Simulation summary

At the DFT-PBEsol level, ScLa4 (No. 87) shows a formation enthalpy of 0.03 eV/atom.